Simulation summary

Compound; Symmetry; Method; Remark; Formation energy from the elements [eV/atom]
Si2C3; R-3m; LDA; doubtful: it includes the strain energy of another functional's geometry; 0.50
Mo12NiSi3; No. 47; PBE; -; -0.24